First-principles data

Mg4AuSn (space group R-3m) by LAK -> density of states N(E) averaged over approximately EF ± 0.4 eV 0.356 states/eV per atom
phi-AgIn2 by N12 -> density of states N(E) averaged over approximately EF ± 0.4 eV 0.385 states/eV per atom
purple plague (AuAl2), Sn replacing Au, doped with 12.5% tin by rev-vdW-DF2 -> density of states N(E) averaged over approximately EF ± 0.4 eV 0.250 states/eV per atom
Zr3FeN (space group Cmcm) by HSE06 -> density of states N(E) averaged over approximately EF ± 0.4 eV 0.426 states/eV per atom
CoAl6Si2 (space group P-62m), Ge replacing Si, doped with 25% germanium by PBEsol -> density of states N(E) averaged over approximately EF ± 0.4 eV 0.265 states/eV per atom
La2VIr4Si3 (space group P-4m2) by HSE06 -> density of states N(E) averaged over approximately EF ± 0.4 eV 0.397 states/eV per atom, spin polarization ratio near the Fermi energy -6.69 %, maximum local spin moment 1.489 μ_B
TaMoSiC3 (space group Cm) by HSE06 -> density of states N(E) averaged over approximately EF ± 0.4 eV 0.336 states/eV per atom
Nb5Se4 (space group I4/m), Zr replacing Nb (12-fold site), 1-in-15 replacement by PBEsol -> density of states N(E) averaged over approximately EF ± 0.4 eV 0.548 states/eV per atom
Y8P3S4 (space group C2/m), neutral P monovacancy (site 1 of 2), 30 atoms/cell by PBEsol -> density of states N(E) averaged over approximately EF ± 0.4 eV 0.410 states/eV per atom
CaMo6S8 (space group R-3), Se substituting for S (next to 1 Ca and 3 Mo), 1 in 16 by r2SCAN -> density of states N(E) averaged over approximately EF ± 0.4 eV 0.504 states/eV per atom
Ca2Pd3AuSi4 (space group P-4m2), In substituting for Au, 1 in 4 by OFR2 -> density of states N(E) averaged over approximately EF ± 0.4 eV 0.444 states/eV per atom
ZrCrB (space group P4/nmm), neutral B self-interstitial, 24 atoms/cell by HSE03 -> density of states N(E) averaged over approximately EF ± 0.4 eV 0.372 states/eV per atom
MnCo4Ga3 (space group R-3m), Ge replacing Ga (14-fold site), 1-in-12 replacement by PBEsol -> density of states N(E) averaged over approximately EF ± 0.4 eV 0.615 states/eV per atom, total magnetic moment per cell 18.99 μ_B, maximum local spin moment 2.957 μ_B
L12 TiIr3 (space group Pm-3m), Lu replacing Ti, 1-in-8 replacement by PBEsol -> density of states N(E) averaged over approximately EF ± 0.4 eV 0.773 states/eV per atom
Ir4Cu3Ni (space group Fmm2) by TM -> density of states N(E) averaged over approximately EF ± 0.4 eV 1.024 states/eV per atom
Y2PtZn3 (space group Pmm2), Cd replacing Zn (next to 2 Pt and 1 Zn), 1-in-24 replacement by r2SCAN -> density of states N(E) averaged over approximately EF ± 0.4 eV 0.590 states/eV per atom
Sc4Sn3 (space group I-43d), neutral Sc monovacancy, 28 atoms/cell by PBEsol (remark: doubtful: the average over energy may be far from the value at the Fermi level itself, and can even change the other way) -> density of states N(E) averaged over approximately EF ± 0.4 eV 0.664 states/eV per atom
TaMo7W (space group Imm2) by r2SCAN -> density of states N(E) averaged over approximately EF ± 0.4 eV 0.484 states/eV per atom, mixing energy relative to TaW8 and TaMo8 in the I4/mmm structure -3.671 meV per atom
Ru3Co5 (space group Cmm2), neutral Co vacancy (next to 6 Co and 6 Ru), 32-atom cell by OFR2 -> density of states N(E) averaged over approximately EF ± 0.4 eV 1.258 states/eV per atom, spin polarization ratio near the Fermi energy -7.97 %, total magnetic moment per cell 26.4 μ_B, maximum local spin moment 1.582 μ_B
K3ScTa2O9 (space group P-3m1), W replacing Ta, doped with 25% tungsten by HSE06 -> density of states N(E) averaged over approximately EF ± 0.4 eV 0.392 states/eV per atom
Ca4MgIn3 (space group R-3m) by MS-B86bl -> density of states N(E) averaged over approximately EF ± 0.4 eV 0.487 states/eV per atom
Zr3TaS8 (space group R-3m) by r²SCAN+D3(BJ)-ATM -> density of states N(E) averaged over approximately EF ± 0.4 eV 0.309 states/eV per atom
Y8GeAs4S3 (space group R-3m), neutral As-on-S antisite defect, 32 atoms/cell by HSE06 -> density of states N(E) averaged over approximately EF ± 0.4 eV 0.170 states/eV per atom
Sc4RuCu2Zn (space group R-3m), neutral Ru vacancy, 32-atom cell by PBEsol -> density of states N(E) averaged over approximately EF ± 0.4 eV 0.775 states/eV per atom